[r2SCAN+rVV10] NbPo4Rb3 [I-43m, #217]: nearest neighbours (Nb–Po) = 2.72 Å, nearest neighbours (Rb–Po) = 3.63 Å
[DFT-r2SCAN] In4Pd2Sc5 [Pbam, #55]: nearest neighbours (Sc–Pd) = 2.70 Å, nearest neighbours (Pd–In) = 2.87 Å, nearest neighbours (Sc–In) = 3.06 Å
[DFT-r2SCAN] Al3MgPd12 [P4/mmm, #123]: nearest neighbours (Pd–Al) = 2.71 Å, nearest neighbours (Pd–Pd) = 2.72 Å, nearest neighbours (Mg–Pd) = 2.76 Å
[DFT-r2SCAN] ordered TiIn0.5Ga0.5 [P4/mmm, #123]: nearest neighbours (Ti–Ga) = 2.76 Å, nearest neighbours (In–In) = 2.90 Å
[DFT-r2SCAN] Rb4P2Se6·4H2O [Pnnm, #58]: nearest neighbours (H–O) = 0.97 Å, nearest neighbours (P–Se) = 2.18 Å, nearest neighbours (Rb–O) = 2.92 Å
[DFT-r2SCAN] La3NiPt [P21/m, #11]: nearest neighbours (Ni–Ni) = 2.47 Å, nearest neighbours (La–Ni) = 2.75 Å, nearest neighbours (La–Pt) = 2.98 Å
[r2SCAN+rVV10] CeNpSSe2 [Cmcm, #63]: nearest neighbours (Np–S) = 2.74 Å, nearest neighbours (Ce–S) = 2.82 Å, nearest neighbours (Np–Se) = 2.92 Å
[DFT-r2SCAN] Rb3Tl2PuO6 [C2/m]: nearest neighbours (Pu–O) = 1.92 Å, nearest neighbours (Tl–O) = 2.56 Å, nearest neighbours (Rb–O) = 2.78 Å
[r2SCAN+rVV10] Se4SnY5 [I4/m, #87]: nearest neighbours (Y–Se) = 2.90 Å, nearest neighbours (Y–Sn) = 2.92 Å
[DFT-r2SCAN] Cu5MnSn2 [P4/mmm, #123]: nearest neighbours (Cu–Cu) = 2.66 Å, nearest neighbours (Cu–Sn) = 2.66 Å, nearest neighbours (Mn–Cu) = 2.72 Å
[DFT-r2SCAN] Ir2PSn [P21/c, #14]: nearest neighbours (Ir–P) = 2.25 Å, nearest neighbours (Ir–Sn) = 2.67 Å
[DFT-r2SCAN] F7Mg2Na3 [I4/mmm, #139]: nearest neighbours (Mg–F) = 1.93 Å, nearest neighbours (Na–F) = 2.18 Å
[r2SCAN+rVV10] AsRaS3 [P21/c, #14]: nearest neighbours (As–S) = 2.15 Å, nearest neighbours (Ra–S) = 3.32 Å
[DFT-r2SCAN] AlMn2Pt [I-4m2, #119]: nearest neighbours (Mn–Al) = 2.70 Å, nearest neighbours (Mn–Mn) = 2.70 Å, nearest neighbours (Mn–Pt) = 2.70 Å
[r2SCAN+rVV10] KBiCdBr6 [P-31c]: nearest neighbours (Cd–Br) = 2.78 Å, nearest neighbours (Bi–Br) = 2.87 Å, nearest neighbours (K–Br) = 3.23 Å
[DFT-r2SCAN] KLiWO4·H2O [Pbca]: nearest neighbours (O–H) = 0.98 Å, nearest neighbours (W–O) = 1.76 Å, nearest neighbours (Li–O) = 1.90 Å, nearest neighbours (K–O) = 2.78 Å